Computed values

With hybrid DFT (HSE06), we obtain for the (010) surface plane of Al$_2$O$_3$ [C2/c] (11.5 Å slab) an E$_{vac}$ − E$_{CBM}$ of 2.91 eV. In the lab, Al2O3 (amorphous) shows an electron affinity of 3 eV. With vdW-DF2, we obtain for a sheet of YbOBr [P4/nmm] (2 layers) (remark: 4f levels left out) an E$_{vac}$ − E$_{CBM}$ of 3.49 eV. With hybrid DFT (HSE06), we obtain for the (110) surface plane of NaSrAs [F-43m] (15.1 Å slab) an E$_{vac}$ − E$_{CBM}$ of 2.47 eV. With hybrid DFT (HSE06), we obtain for the (11-20) surface plane of CsGeSbBr$_6$ [P312] (10.8 Å slab) an E$_{vac}$ − E$_{CBM}$ of 3.56 eV.